Simulation summary

hexagonal lanthanum sesquioxide, interstitial Ni diffusion, net charge 0 by CCSD(T) embedded in RPA+ (remark: this method missed its lab check) → migration barrier (within the (0 0 1) plane) 0.55 eV
Zn₃Ca₃Te₂O₁₂ (No. 230), O vacancy by DD-RSH-CAM (remark: further charges may be stable) → transition level above valence band (+2/+1) 3.36 eV, transition level below conduction band (+2/+1) 2.65 eV, transition level above valence band (+1/0) 3.56 eV, transition level below conduction band (+1/0) 2.45 eV
Co2MnGe (Fm-3m), neutral Mn vacancy, Mn-rich by r²SCAN (remark: ends as Co on Mn's site beside a vacancy of Co) → defect formation energy 1.62 eV
(112̄0) PdMgSm surface (No. 189), terminated by Mg over 2 Sm by r²SCAN → work function 3.01 eV
(211) A-site-ordered perovskite Mn₄Cu₃YO₁₂ surface (No. 204), terminated by O over YMn (out of YCuMn₂), O, O and O and, on the other side, terminated by O over CuMn (out of YCuMn₂) and O by r²SCAN → mean surface energy 1.56 J/m², mean tensile surface stress averaged over directions 1.4 N/m
SrBi2O4 (C2/m) by r²SCAN+rVV10 → nearest neighbours (Bi–O) 2.01 Å, nearest neighbours (Sr–O) 2.49 Å
double perovskite MoZnBa₂O₆, Eu-for-Ba substitution by r²SCAN with HSE06 band edges (remark: further charges may be stable) → transition level above valence band (+1/0) 2.13 eV, transition level below conduction band (+1/0) 1.50 eV
(001) Pd₂LuSi₂ surface (No. 139), terminated by a half layer of Lu over Si by r²SCAN → tensile surface stress averaged over directions 0.9 N/m
zircon-type hafnium(IV) silicate, interstitial Cu diffusion, doubly positive, unpaired electrons: 1 by RPA+ on r²SCAN's orbitals (remark: this method missed its lab check) → migration barrier (along [0 0 1]) 0.31 eV
RbDyS2 (R-3m), interstitial S by r²SCAN+rVV10 with HSE06 band edges (remark: further charges may be stable; 4f levels left out) → transition level above valence band (+2/0) 0.44 eV, transition level below conduction band (+2/0) 2.75 eV, transition level above valence band (0/-2) 3.02 eV, transition level below conduction band (0/-2) 0.17 eV
VZnAgO₄ (No. 82), Li-for-Zn substitution by HSE (remark: further charges may be stable) → transition level above valence band (0/-1) 0.65 eV, transition level below conduction band (0/-1) 3.12 eV
Sc2MgSi2 (P4/mbm), (100) surface, ending in half a plane of Mg over Si by r²SCAN → work function 4.05 eV
AgInS₂ (silver indium disulfide) (No. 166), F-for-S substitution, in the growth that favours it most by r²SCAN with HSE06 band edges → formation energy with Fermi level at valence band top (charge +1) -0.33 eV, formation energy with Fermi level at valence band top (charge 0) 0.56 eV
(130) Ti₃SiC surface (No. 63), terminated by Si over Ti by r²SCAN → tensile surface stress averaged over directions 2.2 N/m
TaMn₂Te₃ (No. 11) by r²SCAN+rVV10 → exfoliation energy 21.2 meV/Å², exfoliation energy 78 meV/atom, layer states at Fermi level 0.21 per eV per atom, layer band overlap 0.05 eV, layer work function 4.38 eV
(101) Si₂BAs surface (No. 122), terminated by As over Si, from the bulk band edges by HSE → ionization potential 5.45 eV